Computed values

Compound	Symmetry	System	Functional	Calculated band-gap energy [eV]
Sn$_{3}$TeSe$_{5}$	#146	on the lattice of Pt3TeSe5	r2SCAN+rVV10	0.00